crystal  system  theory  remark  result
H-Ge(111) surface with each top Ge atom singly terminated  etch step (*Ge)Si(OH)3 + H2O(g) → *GeH + Si(OH)4(g) (H2O breaking the last Si-Ge back bond), computational cell spanning 1.25 nm² in the surface plane  transition-state theory on RPBE//r2SCAN+rVV10  r2SCAN+rVV10 missed its lab check on barriers  log10 of the rate of crossing the barrier in s⁻¹ (from the gas at 1 Torr, per free site, 25 °C) -16.0; log10 of the rate of crossing the barrier in s⁻¹ (from the gas at 1 Torr, per free site, 250 °C) -8.3; log10 of the rate of crossing the barrier in s⁻¹ (from the gas at 1 Torr, per free site, 600 °C) -4.1; log10 of the rate constant of crossing the barrier in s⁻¹ (from the adsorbed state, 25 °C) -7.6
zb-ZnS(110) at one H₂S per top-layer Zn, with 1/3 of the H₂S dissociated into SH and H  reaction S-H* + WF6 → S-WF5* + HF (first ligand exchange), cell cross-section 1.22 nm² parallel to the surface  transition-state theory on RPBE//r2SCAN+rVV10  r2SCAN+rVV10 missed its lab check on barriers; the reference surface relaxed to a lower form  log10 of the rate of crossing the barrier in s⁻¹ (from the gas at 1 Torr, per free site, 100 °C) -21.0; log10 of the rate of crossing the barrier in s⁻¹ (from the gas at 1 Torr, per free site, 200 °C) -16.5; log10 of the rate of crossing the barrier in s⁻¹ (from the gas at 1 Torr, per free site, 300 °C) -13.5; log10 of the rate of crossing the barrier in s⁻¹ (from the gas at 1 Torr, per free site, 400 °C) -11.3
amorphous Al₂O₃ film surface carrying 7.2 fluorine atoms per nm²  ligand transfer F* + Zn(C2H5)2 → C2H5* + ZnF(C2H5), which hands C2H5 to a top Al atom (originally bonded to 2 O and 2 F), simulation cell with a 1.11 nm² cross-section parallel to the surface  transition-state theory on HSE06-D3(BJ)//r2SCAN+rVV10  r2SCAN+rVV10 missed its lab check on barriers; one patch of a glass that a learned potential made; the products lie above the transition state; the surface is metastable, as it has a lower form; this method's largest rise lies between other states  log10 of the rate of crossing the barrier in s⁻¹ (from the gas at 1 Torr, per free site, 150 °C) 3.0; log10 of the rate of crossing the barrier in s⁻¹ (from the gas at 1 Torr, per free site, 250 °C) 2.4; log10 of the rate of crossing the barrier in s⁻¹ (from the gas at 1 Torr, per free site, 350 °C) 2.0; log10 of the rate constant of crossing the barrier in s⁻¹ (from the adsorbed state, 150 °C) 6.4; log10 of the rate constant of crossing the barrier in s⁻¹ (from the adsorbed state, 250 °C) 7.5; log10 of the rate constant of crossing the barrier in s⁻¹ (from the adsorbed state, 350 °C) 8.3
Si₀.₅Ge₀.₅(100):OH,H with OH bonded to each dimer Si and H to each dimer Ge, on alternate sides of the row  reaction O-H* + AlMe3 → O-AlMe2* + CH4 (first ligand exchange), cell cross-section 1.22 nm² parallel to the surface  transition-state theory on rev-vdW-DF2//r2SCAN+rVV10  r2SCAN+rVV10 missed its lab check on barriers; one random arrangement of the alloy  log10 of the rate of crossing the barrier in s⁻¹ (from the gas at 1 Torr, per free site, 400 °C) 4.2; log10 of the rate constant of crossing the barrier in s⁻¹ (from the adsorbed state, 100 °C) 7.2; log10 of the rate constant of crossing the barrier in s⁻¹ (from the adsorbed state, 200 °C) 8.5; log10 of the rate constant of crossing the barrier in s⁻¹ (from the adsorbed state, 300 °C) 9.3; log10 of the rate constant of crossing the barrier in s⁻¹ (from the adsorbed state, 400 °C) 9.9
diamond(111), with one H on each top C atom  etch step (*C)3CH + H(g) → (*C)2CH2 + *C• (H• breaking the C-C back bond), 0.88 nm² cell  transition-state theory on HSE06-D3(BJ)//r2SCAN+rVV10 with a CCSD(T) cluster correction  this method missed its lab check on barriers; a lower path may exist; semilocal DFT tends to lower or remove radicals' barriers  log10 of the rate of crossing the barrier in s⁻¹ (from the gas at 1 Torr, per free site, 25 °C) -35.9; log10 of the rate of crossing the barrier in s⁻¹ (from the gas at 1 Torr, per free site, 250 °C) -18.4; log10 of the rate of crossing the barrier in s⁻¹ (from the gas at 1 Torr, per free site, 600 °C) -9.1
2×2 In adatom structure of clean InN(0001)  reaction HCl(g) → Cl* + H* (dissociative adsorption; Cl goes to the In adatom and H to the In rest atom) at an adatom and the nearest rest atom (bare In and bare In), cell cross-section 1.30 nm² parallel to the surface  transition-state theory on r2SCAN+rVV10  this method missed its lab check on barriers; a barrierless path may exist; the path was followed in a higher electronic state  log10 of the rate of crossing the barrier in s⁻¹ (from the gas at 1 Torr, per free site, 400 °C) 3.7; log10 of the rate of crossing the barrier in s⁻¹ (from the gas at 1 Torr, per free site, 550 °C) 3.6; log10 of the rate of crossing the barrier in s⁻¹ (from the gas at 1 Torr, per free site, 700 °C) 3.6
α-cristobalite SiO2(101) with 4.9 single silanols per nm²  reaction O-Ti(C5H5)(NMe2)2* + O3 → O-Ti(NMe2)2(C5H5O3)* (oxidant's insertion; following O-H* + TiCp(NMe2)3 → O-Ti(C5H5)(NMe2)2* + HNMe2; the grafted Ti is bonded to one O of the surface), 1.63 nm² cell  transition-state theory on HSE06-D3(BJ)//r2SCAN+rVV10  not checked against measurements; a higher saddle may lie on the way; one determinant describes ozone poorly  log10 of the rate of crossing the barrier in s⁻¹ (from the gas at 1 Torr, per free site, 200 °C) -0.5; log10 of the rate of crossing the barrier in s⁻¹ (from the gas at 1 Torr, per free site, 300 °C) -0.2; log10 of the rate of crossing the barrier in s⁻¹ (from the gas at 1 Torr, per free site, 400 °C) 0.0
4H-SiC(0001) surface with each topmost Si atom terminated by one H atom  etch step (*C)3Si• + HCl(g) → (*C)3SiCl + H(g) (the dangling bond taking Cl from HCl), computational cell spanning 0.98 nm² in the surface plane  transition-state theory on HSE06-D3(BJ)//r2SCAN+rVV10  this method missed its lab check on barriers; on the hexagonally stacked one of this polytype's two terraces; semilocal DFT tends to lower or remove radicals' barriers  log10 of the rate of crossing the barrier in s⁻¹ (from the gas at 1 Torr, per free site, 25 °C) 0.8; log10 of the rate of crossing the barrier in s⁻¹ (from the gas at 1 Torr, per free site, 250 °C) 1.9; log10 of the rate of crossing the barrier in s⁻¹ (from the gas at 1 Torr, per free site, 600 °C) 2.6; log10 of the rate constant of crossing the barrier in s⁻¹ (from the adsorbed state, 25 °C) 6.9; log10 of the rate constant of crossing the barrier in s⁻¹ (from the adsorbed state, 250 °C) 8.8
(10-10)-oriented β-Si₃N₄ covered by NH₂ and NH species at respective areal densities of 4.5 and 4.5 per nm²  etch step (*N)2SiF2 + H2O(g) → (*N)SiF2(OH) + *NH (H2O breaking the Si-N back bond; once the site has reacted with 1 HF), computational cell spanning 1.32 nm² in the surface plane  transition-state theory on HSE06-D3(BJ)//r2SCAN+rVV10 with a CCSD(T) cluster correction  r2SCAN+rVV10 missed its lab check on barriers; a lower path may exist  log10 of the rate of crossing the barrier in s⁻¹ (from the gas at 1 Torr, per free site, 250 °C) -12.8; log10 of the rate of crossing the barrier in s⁻¹ (from the gas at 1 Torr, per free site, 600 °C) -6.9; log10 of the rate constant of crossing the barrier in s⁻¹ (from the adsorbed state, 25 °C) -23.8; log10 of the rate constant of crossing the barrier in s⁻¹ (from the adsorbed state, 250 °C) -8.6; log10 of the rate constant of crossing the barrier in s⁻¹ (from the adsorbed state, 600 °C) -0.6
HfF4(100)  ligand transfer F* + SiBr4 → Br* + SiFBr3, which hands Br to a top Hf atom (originally bonded to 6 F), 1.52 nm² cell  transition-state theory on ωB97M-V//r2SCAN+rVV10  r2SCAN+rVV10 missed its lab check on barriers  log10 of the rate of crossing the barrier in s⁻¹ (from the gas at 1 Torr, per free site, 150 °C) -3.4; log10 of the rate of crossing the barrier in s⁻¹ (from the gas at 1 Torr, per free site, 250 °C) -2.8; log10 of the rate of crossing the barrier in s⁻¹ (from the gas at 1 Torr, per free site, 350 °C) -2.3; log10 of the rate constant of crossing the barrier in s⁻¹ (from the adsorbed state, 150 °C) 2.2; log10 of the rate constant of crossing the barrier in s⁻¹ (from the adsorbed state, 250 °C) 4.0; log10 of the rate constant of crossing the barrier in s⁻¹ (from the adsorbed state, 350 °C) 5.3
(100) silicon with a 2×1 dimer reconstruction and every dimer atom singly Br-terminated  etch step (*Si)2SiBr2 + H2O(g) → (*Si)SiBr2(OH) + *SiH (H2O breaking the Si-Si back bond; once the site has reacted with 1 Br2), computational cell spanning 1.18 nm² in the surface plane  transition-state theory on RPBE//r2SCAN+rVV10  r2SCAN+rVV10 missed its lab check on barriers; includes the strain of a crowded layer; one ligand starts as a bridge to another atom; other bonds change too  log10 of the rate of crossing the barrier in s⁻¹ (from the gas at 1 Torr, per free site, 25 °C) -15.4; log10 of the rate of crossing the barrier in s⁻¹ (from the gas at 1 Torr, per free site, 250 °C) -8.4; log10 of the rate of crossing the barrier in s⁻¹ (from the gas at 1 Torr, per free site, 600 °C) -4.5
bare monoclinic WO3(001)  etch step CF4(g) → CF3 (on 1 O) + F (on 1 W) (CF4 breaking its C-F bond), 1.08 nm² cell  transition-state theory on r2SCAN+rVV10  not checked against measurements; a lower path may exist  log10 of the rate of crossing the barrier in s⁻¹ (from the gas at 1 Torr, per free site, 25 °C) -35.2; log10 of the rate of crossing the barrier in s⁻¹ (from the gas at 1 Torr, per free site, 250 °C) -19.3; log10 of the rate of crossing the barrier in s⁻¹ (from the gas at 1 Torr, per free site, 600 °C) -10.7; log10 of the rate constant of crossing the barrier in s⁻¹ (from the adsorbed state, 25 °C) -30.8; log10 of the rate constant of crossing the barrier in s⁻¹ (from the adsorbed state, 250 °C) -12.5; log10 of the rate constant of crossing the barrier in s⁻¹ (from the adsorbed state, 600 °C) -2.7
a-HfO₂ with 6.7 OH/nm²  etch step *Hf + *OH + HCl(g) → *Hf-Cl + H2O(g) (HCl turning OH into H2O), simulation cell with a 1.19 nm² cross-section parallel to the surface  transition-state theory on rev-vdW-DF2//r2SCAN+rVV10  not checked against measurements; a barrierless path may exist; a higher saddle may lie on the way; a lower path may exist; one patch of a glass that a learned potential made; the products lie above the transition state; the saddle covers only a later part of the step  log10 of the rate of crossing the barrier in s⁻¹ (from the gas at 1 Torr, per free site, 600 °C) 4.0; log10 of the rate constant of crossing the barrier in s⁻¹ (from the start of the path, 25 °C) 11.0; log10 of the rate constant of crossing the barrier in s⁻¹ (from the start of the path, 250 °C) 11.5; log10 of the rate constant of crossing the barrier in s⁻¹ (from the start of the path, 600 °C) 11.8
monolayer MoS2, with one top S in 16 missing  etch step CH3F(g) → CH3 (near the surface, with no covalent bond to it) + F (on 2 Mo) (CH3F breaking its C-F bond), 1.40 nm² cell  transition-state theory on RPBE//r2SCAN+rVV10  not checked against measurements; its electronic state is in doubt  log10 of the rate of crossing the barrier in s⁻¹ (from the gas at 1 Torr, per free site, 25 °C) -22.8; log10 of the rate of crossing the barrier in s⁻¹ (from the gas at 1 Torr, per free site, 250 °C) -11.6; log10 of the rate of crossing the barrier in s⁻¹ (from the gas at 1 Torr, per free site, 600 °C) -5.4
anatase TiO₂(101) fluorinated to 5.2 terminal plus 5.2 bridging F per nm²  etch step *TiF + HCl(g) → *TiF-Cl + H (on 1 O), where Cl is shared with Ti (HCl splitting its H-Cl bond), at a site with one Ti that starts bonded to O at 1.86, O at 1.93, O at 1.93, O at 1.96, O at 2.00 and F at 1.98 Å, 1.16 nm² cell  transition-state theory on RPBE//r2SCAN+rVV10  not checked against measurements; a lower path may exist  log10 of the rate of crossing the barrier in s⁻¹ (from the gas at 1 Torr, per free site, 25 °C) -40.7; log10 of the rate of crossing the barrier in s⁻¹ (from the gas at 1 Torr, per free site, 250 °C) -22.3; log10 of the rate of crossing the barrier in s⁻¹ (from the gas at 1 Torr, per free site, 600 °C) -12.5
pristine GaSb(110)  etch step *SbH + HBr(g) → Br (on 1 Ga) + *SbH-H (HBr splitting its H-Br bond; once the site has reacted with 1 HBr), computational cell spanning 1.58 nm² in the surface plane  transition-state theory on HSE06-D3(BJ)//r2SCAN+rVV10  not checked against measurements; a barrierless path may exist  log10 of the rate of crossing the barrier in s⁻¹ (from the gas at 1 Torr, per free site, 250 °C) 4.0; log10 of the rate of crossing the barrier in s⁻¹ (from the gas at 1 Torr, per free site, 600 °C) 3.7; log10 of the rate constant of crossing the barrier in s⁻¹ (from the adsorbed state, 25 °C) 1.4; log10 of the rate constant of crossing the barrier in s⁻¹ (from the adsorbed state, 250 °C) 6.4; log10 of the rate constant of crossing the barrier in s⁻¹ (from the adsorbed state, 600 °C) 9.1
GaAs(100)-(2×2), ending in As dimers with one H each  etch step *AsH + HI(g) → I (on 2 Ga) + *AsH-H (HI splitting its H-I bond), 1.28 nm² cell  transition-state theory on r2SCAN+rVV10  not checked against measurements  log10 of the rate of crossing the barrier in s⁻¹ (from the gas at 1 Torr, per free site, 25 °C) -1.5; log10 of the rate of crossing the barrier in s⁻¹ (from the gas at 1 Torr, per free site, 250 °C) 0.3; log10 of the rate of crossing the barrier in s⁻¹ (from the gas at 1 Torr, per free site, 600 °C) 1.4; log10 of the rate constant of crossing the barrier in s⁻¹ (from the adsorbed state, 25 °C) 2.4; log10 of the rate constant of crossing the barrier in s⁻¹ (from the adsorbed state, 250 °C) 6.8; log10 of the rate constant of crossing the barrier in s⁻¹ (from the adsorbed state, 600 °C) 9.2
clean bixbyite In₂O₃(111) surface  etch step *In + *OH + HF(g) → *In-F + H2O(g) (HF turning OH into H2O; once the site has reacted with 1 HF), computational cell spanning 1.78 nm² in the surface plane  transition-state theory on HSE06-D3(BJ)//r2SCAN+rVV10  not checked against measurements; the barrier may be largely the molecule's release from another site  log10 of the rate of crossing the barrier in s⁻¹ (from the gas at 1 Torr, per free site, 600 °C) 3.2; log10 of the rate constant of crossing the barrier in s⁻¹ (from the adsorbed state, 25 °C) -7.7; log10 of the rate constant of crossing the barrier in s⁻¹ (from the adsorbed state, 250 °C) 1.7; log10 of the rate constant of crossing the barrier in s⁻¹ (from the adsorbed state, 600 °C) 6.8
LiF(100) slab  ligand transfer F* + NbCl5 → Cl* + NbFCl4, which hands Cl to a top Li atom (originally bonded to 5 F), simulation cell with a 1.18 nm² cross-section parallel to the surface  transition-state theory on rev-vdW-DF2//r2SCAN+rVV10  r2SCAN+rVV10 missed its lab check on barriers; a higher saddle may lie on the way; a lower path may exist; the products lie above the transition state; this method's largest rise lies between other states  log10 of the rate of crossing the barrier in s⁻¹ (from the gas at 1 Torr, per free site, 150 °C) 2.5; log10 of the rate of crossing the barrier in s⁻¹ (from the gas at 1 Torr, per free site, 250 °C) 2.1; log10 of the rate of crossing the barrier in s⁻¹ (from the gas at 1 Torr, per free site, 350 °C) 1.9; log10 of the rate constant of crossing the barrier in s⁻¹ (from the adsorbed state, 150 °C) 4.0; log10 of the rate constant of crossing the barrier in s⁻¹ (from the adsorbed state, 250 °C) 5.7; log10 of the rate constant of crossing the barrier in s⁻¹ (from the adsorbed state, 350 °C) 6.8
bare Ni(100)  etch step SF6(g) → 2 F (each on 2 Ni) + SF4 (on 2 Ni), where the SF4 is held only through its F, with no bond from its S to the surface (SF6 breaking its S-F bond), 0.96 nm² cell  transition-state theory on rev-vdW-DF2//r2SCAN+rVV10  not checked against measurements  log10 of the rate of crossing the barrier in s⁻¹ (from the gas at 1 Torr, per free site, 25 °C) 4.1; log10 of the rate of crossing the barrier in s⁻¹ (from the gas at 1 Torr, per free site, 250 °C) 4.2; log10 of the rate of crossing the barrier in s⁻¹ (from the gas at 1 Torr, per free site, 600 °C) 4.5
clean NiO(100) surface  etch step PF3(g) → F (on 1 Ni) + PF2 (on 1 O), which forms POF2, where the POF2 is held as an anion (PF3 breaking its P-F bond), simulation cell with a 1.38 nm² cross-section parallel to the surface  transition-state theory on ωB97M-V//r2SCAN+rVV10  not checked against measurements; no Hubbard U  log10 of the rate of crossing the barrier in s⁻¹ (from the gas at 1 Torr, per free site, 25 °C) -2.7; log10 of the rate of crossing the barrier in s⁻¹ (from the gas at 1 Torr, per free site, 250 °C) -0.9; log10 of the rate of crossing the barrier in s⁻¹ (from the gas at 1 Torr, per free site, 600 °C) 0.2; log10 of the rate constant of crossing the barrier in s⁻¹ (from an intermediate, 25 °C) -4.7; log10 of the rate constant of crossing the barrier in s⁻¹ (from an intermediate, 250 °C) 3.2; log10 of the rate constant of crossing the barrier in s⁻¹ (from an intermediate, 600 °C) 7.3
amorphous Si₂N₂O with 1.7 × 10¹⁴ NH₂/cm², 3.4 × 10¹⁴ OH/cm² and 3.4 × 10¹⁴ NH/cm²  etch step (*O)SiF3 + H2O(g) → *OH + SiF3(OH)(g) (H2O breaking the last Si-O back bond; once the site has reacted with 2 HF; the site also has a dative bond to *NH2), at the Si (initially F 1.64/1.64/1.67 Å, N 1.74 Å, O 1.77 Å) where the 1.77 Å bond breaks, 1.18 nm² cell area  transition-state theory on RPBE//r2SCAN+rVV10  r2SCAN+rVV10 missed its lab check on barriers; a higher saddle may lie on the way; its edge-sharing tetrahedra may be unusually reactive; one patch of a glass that a learned potential made; one site of one small amorphous model; other bonds change too; the reference surface relaxed to a lower form; the surface is metastable, as it has a lower form  log10 of the rate of crossing the barrier in s⁻¹ (from the gas at 1 Torr, per free site, 25 °C) -25.6; log10 of the rate of crossing the barrier in s⁻¹ (from the gas at 1 Torr, per free site, 250 °C) -13.9; log10 of the rate of crossing the barrier in s⁻¹ (from the gas at 1 Torr, per free site, 600 °C) -7.6; log10 of the rate constant of crossing the barrier in s⁻¹ (from the adsorbed state, 25 °C) -19.5; log10 of the rate constant of crossing the barrier in s⁻¹ (from the adsorbed state, 250 °C) -6.2
2×2 Al adatom structure of clean AlN(000-1)  reaction N2H4(g) → NH2* + NH2* (dissociative adsorption; NH2 goes to the Al adatom and NH2 to the N rest atom) at an adatom and the nearest rest atom (bare Al and bare N), cell cross-section 1.00 nm² parallel to the surface  transition-state theory on HSE06-D3(BJ)//r2SCAN+rVV10  r2SCAN+rVV10 missed its lab check on barriers  log10 of the rate of crossing the barrier in s⁻¹ (from the gas at 1 Torr, per free site, 1100 °C) 4.2; log10 of the rate of crossing the barrier in s⁻¹ (from the gas at 1 Torr, per free site, 1350 °C) 3.9; log10 of the rate of crossing the barrier in s⁻¹ (from the gas at 1 Torr, per free site, 1600 °C) 3.8; log10 of the rate constant of crossing the barrier in s⁻¹ (from the adsorbed state, 1100 °C) 7.0; log10 of the rate constant of crossing the barrier in s⁻¹ (from the adsorbed state, 1350 °C) 7.8; log10 of the rate constant of crossing the barrier in s⁻¹ (from the adsorbed state, 1600 °C) 8.5
ZnF₂(110) slab  ligand transfer F* + SiBr4 → Br* + SiFBr3, which hands Br to a top Zn atom (originally bonded to 5 F), simulation cell with a 1.65 nm² cross-section parallel to the surface  transition-state theory on RPBE//r2SCAN+rVV10  r2SCAN+rVV10 missed its lab check on barriers  log10 of the rate of crossing the barrier in s⁻¹ (from the gas at 1 Torr, per free site, 150 °C) -13.0; log10 of the rate of crossing the barrier in s⁻¹ (from the gas at 1 Torr, per free site, 250 °C) -10.5; log10 of the rate of crossing the barrier in s⁻¹ (from the gas at 1 Torr, per free site, 350 °C) -8.7